{"formula": "LiCuAl2Se4", "sg": "I-4, no. 82", "xc": "r2SCAN", "electronic permittivity by r2SCAN": 5.72}
{"formula": "orthorhombic BeSiN2", "sg": "Pna21", "xc": "r2SCAN", "electronic permittivity by r2SCAN": 4.27}
{"formula": "InAl2Sb3", "sg": "Cc", "xc": "r2SCAN", "electronic permittivity by r2SCAN": 11.30}
{"formula": "AlOF", "sg": "Pnma", "xc": "r2SCAN", "electronic permittivity by r2SCAN": 2.40}
{"formula": "InAl(BO3)2", "sg": "R-3, no. 148", "xc": "r2SCAN", "electronic permittivity by r2SCAN": 3.27}
{"formula": "Rb3Sc2AlF12", "sg": "P-1", "xc": "r2SCAN", "electronic permittivity by r2SCAN": 2.12}
{"formula": "WMoO6", "sg": "Pmn21, no. 31", "xc": "r2SCAN", "electronic permittivity by r2SCAN": 5.08}
{"formula": "Zn2TeS", "sg": "Cm, no. 8", "xc": "r2SCAN", "electronic permittivity by r2SCAN": 6.77}
{"formula": "Ti2OsIr2Ge2", "sg": "F-43m", "xc": "r2SCAN", "electronic permittivity by r2SCAN": 23.28}
{"formula": "ThAgPO", "sg": "P4/nmm, no. 129", "xc": "r2SCAN", "electronic permittivity by r2SCAN": 12.83}
{"formula": "Dy4Be3Al3As9", "sg": "P-3m1", "xc": "r2SCAN", "electronic permittivity by r2SCAN": 12.17}
{"formula": "Sn2(BF4)F3", "sg": "Pnma", "xc": "r2SCAN", "electronic permittivity by r2SCAN": 2.67}
{"formula": "SiAs2O7", "sg": "P21", "xc": "r2SCAN", "electronic permittivity by r2SCAN": 2.97}
{"formula": "Zn8In2O11", "sg": "Immm", "xc": "r2SCAN", "electronic permittivity by r2SCAN": 4.48}
{"formula": "Li4Al2SbTe2I3", "sg": "P-4m2", "xc": "r2SCAN", "electronic permittivity by r2SCAN": 4.70}
{"formula": "AlAsO4", "sg": "P-1, no. 2", "xc": "r2SCAN", "electronic permittivity by r2SCAN": 2.99}
{"formula": "HgInGaSnP4", "sg": "I-4, no. 82", "xc": "r2SCAN", "electronic permittivity by r2SCAN": 11.50}
{"formula": "RbAg2TaSe4", "sg": "I222", "xc": "r2SCAN", "electronic permittivity by r2SCAN": 6.78}
{"formula": "GeSi15C16", "sg": "Pmm2", "xc": "r2SCAN", "electronic permittivity by r2SCAN": 6.58}
{"formula": "B14As3P11", "sg": "P3m1, no. 156", "xc": "r2SCAN", "electronic permittivity by r2SCAN": 8.76}
{"formula": "HgAl2SiO6", "sg": "C2, no. 5", "xc": "r2SCAN", "electronic permittivity by r2SCAN": 3.56}
{"formula": "calcite-type GaBO3", "xc": "r2SCAN", "electronic permittivity by r2SCAN": 3.46}
{"formula": "Cs3RbPtTe", "sg": "Pmn21, no. 31", "xc": "r2SCAN", "electronic permittivity by r2SCAN": 4.60}
{"formula": "Bi2CdS4", "sg": "Fd-3m, no. 227", "xc": "r2SCAN", "electronic permittivity by r2SCAN": 8.79}
{"formula": "LaCuTe2", "sg": "Pnma, no. 62", "xc": "r2SCAN", "electronic permittivity by r2SCAN": 9.69}
{"formula": "Li2HgSiC2", "sg": "I-42d, no. 122", "xc": "r2SCAN", "electronic permittivity by r2SCAN": 10.31}
{"formula": "CrTi4O11", "sg": "P21/m, no. 11", "xc": "r2SCAN", "electronic permittivity by r2SCAN": 6.11}
{"formula": "RaHfN2", "sg": "P4/nmm, no. 129", "xc": "r2SCAN", "electronic permittivity by r2SCAN": 6.47}
{"formula": "PbB4O7", "sg": "Pmn21, no. 31", "xc": "r2SCAN", "electronic permittivity by r2SCAN": 3.70}
{"formula": "K2TiGeO5", "sg": "P4/nmm, no. 129", "xc": "r2SCAN", "electronic permittivity by r2SCAN": 3.12}
{"formula": "CsTaS3", "sg": "P21, no. 4", "xc": "r2SCAN", "electronic permittivity by r2SCAN": 5.58}
{"formula": "Mo9S26", "sg": "Cm, no. 8", "xc": "r2SCAN", "electronic permittivity by r2SCAN": 7.77}